First-principles data

Pb2SnSe2Te (space group P-3m1), neutral Se vacancy, 24-atom cell
functional: r²SCAN
mean outward shift of the defect site's first shell of neighbours: -0.104 Å
largest shift of a host atom: 0.356 Å

Mg₂ScPd₃ (space group P4/mmm, tetragonal), neutral Pd vacancy defect (VPd) (next to 4 Mg, 6 Pd and 4 Sc), simulation box of 24 atoms
functional: r²SCAN
mean outward shift of the defect site's first shell of neighbours: -0.007 Å
largest shift of a host atom: 0.084 Å

Mn₃Pd₁₂Sb (space group P4/mmm, tetragonal), neutral Sb-on-Mn antisite (SbMn) (site 2 of 2), simulation box of 32 atoms
functional: r²SCAN
mean outward shift of the defect site's first shell of neighbours: 0.024 Å
largest shift of a host atom: 0.084 Å

ZrPtS₃Te (space group P3m1, trigonal), neutral Zr vacancy defect (VZr), simulation box of 24 atoms
functional: r²SCAN+rVV10
mean outward shift of the defect site's first shell of neighbours: 0.083 Å
largest shift of a host atom: 0.632 Å

LiFePb2O6 (space group R3), neutral Li-on-Pb antisite (site 1 of 2), 40-atom cell
functional: r²SCAN
remark: doubtful: the cells may be in different spin or electronic states, so their differences needn't come from the stated change
mean outward shift of the defect site's first shell of neighbours: 0.081 Å
largest shift of a host atom: 0.250 Å

FrY₂F₇ (space group Cmmm, orthorhombic), neutral F vacancy defect (VF) (site 2 of 3), simulation box of 30 atoms
functional: GGA-PBEsol
mean outward shift of the defect site's first shell of neighbours: -0.003 Å
largest shift of a host atom: 0.026 Å

TaW2MoSe8 (space group Cm), neutral Se-on-W antisite (site 2 of 2), 24-atom cell
functional: r²SCAN+D3(BJ)
mean outward shift of the defect site's first shell of neighbours: 0.126 Å
largest shift of a host atom: 0.156 Å

Sc3Pt2Zn9 (space group C2/m), neutral Zn vacancy (8-fold site), 28-atom cell
functional: r²SCAN
mean outward shift of the defect site's first shell of neighbours: -0.193 Å
largest shift of a host atom: 0.492 Å